Computed values

Ti2VO5 in C2/c, no. 15, start: r²SCAN+U | spin-polarised G0W0@r²SCAN+U | margin from the conduction edge up to the lowest empty d level by G0W0 from r2SCAN+U: 0.00 eV